Simulation summary

1. triclinic Th4TiGe4MoN14 [P1], (010) surface plane: r2SCAN (remark: may be polar) surface energy 1.64 J/m2
2. triclinic Ta2Ti2PbCa2O12 [P1]: r2SCAN net moment 0.00 μB/atom
3. rhombohedral indium(II) sulfide (InS) [R3m]: r2SCAN bulk modulus 22 GPa
4. IrSi2 [Fm-3m]: r2SCAN shear modulus 28 GPa, Young's modulus 81 GPa
5. monoclinic Al3ScO6 [Cm]: DD-r2SCANH excess of the least direct gap over the band gap by DD-r2SCANH 0.25 eV
6. cubic AgPtMg2 [Fm-3m]: r2SCAN+rVV10 shear modulus 38 GPa, Young's modulus 102 GPa
7. hexagonal Mg7Sc3N2 [P63/mmc]: r2SCAN density 2.42 g/cm³, energy above competing phases 3 meV/atom, cohesive energy 3.54 eV/atom, states at Fermi level 0.38 per eV per atom
8. rhombohedral Cu3ThLaBaSb4 [R3m]: r2SCAN+rVV10 density 7.28 g/cm³, energy above competing phases 83 meV/atom, cohesive energy 4.41 eV/atom, states at Fermi level 0.15 per eV per atom
9. tetragonal CoFeB2 [I-4m2]: r2SCAN shear modulus 177.7 GPa, Young's modulus 442 GPa
10. rhombohedral molybdic anhydride (MoO3) [R3c]: HSE06 computed band gap 3.82 eV; vs measured: MoO3 (Pnma): band gap 2.9 eV (crystalline)
11. rhombohedral Ga2HgSi6Se2 [R-3m]: r2SCAN+rVV10 energy of formation -0.22 eV/atom
12. tetragonal Ga2GeTe [I-42d]: r2SCANh energy of formation -0.26 eV/atom